Compound, Method, Remark, "log10 k_fwd (s⁻¹ per site, unit coverages) at 200 °C", "log10 k_fwd (s⁻¹ per site, unit coverages) at 300 °C", "log10 k_fwd (s⁻¹ per site, unit coverages) at 400 °C", "log10 of the reverse rate coefficient in s⁻¹ per surface site at 300 °C, for unit coverages of the reacting species"
step in which adsorbed Ti(NH)I and adsorbed H react to give adsorbed Ti(NH) and adsorbed HI on N/Ti-terminated TiN(100), harmonic transition-state theory on optB88-vdW//rev-vdW-DF2, "the same calculation in rev-vdW-DF2 missed its lab check on barriers; no saddle, and the path may rise further", -13.8, -8.8, -5.3, 13.1